First-principles data

β-Si3N4 [P63/m], Ag on Si's site, net spin 3 μB at charge 0 and 2 μB at charge -1 | DD-r²SCAN | ΔQ (0/-1) 0.97 amu^½ Å | maximum atomic displacement between charge states 0 and -1 0.08 Å
baddeleyite-type HfO2, Hf vacancy, total spin moment of 1 μB in the +1 charge state and 0 μB in the 0 charge state | DD-r²SCAN (remark: the same atoms are lower as another defect) | ΔQ (+1/0) 3.17 amu^½ Å | maximum atomic displacement between charge states +1 and 0 0.20 Å
Si, Mo interstitial defect, total spin moment of 1 μB in the +1 charge state and 0 μB in the 0 charge state | DFT-r2SCAN | ΔQ (+1/0) 0.90 amu^½ Å | maximum atomic displacement between charge states +1 and 0 0.06 Å
4H-SiC [P63mc], Ti on Si's site next to a vacancy of C, on the hexagonal site of C and the quasi-cubic site of Si, net spin 0 μB at charge +2 and 1 μB at charge +1 | HISS | ΔQ (+2/+1) 1.34 amu^½ Å | maximum atomic displacement between charge states +2 and +1 0.15 Å
quartz (SiO2) [P3_221], Si-site B paired with a H interstitial defect, total spin moment of 1 μB in the +1 charge state and 0 μB in the 0 charge state | DFT-HSE06 | ΔQ (+1/0) 4.43 amu^½ Å | maximum atomic displacement between charge states +1 and 0 0.63 Å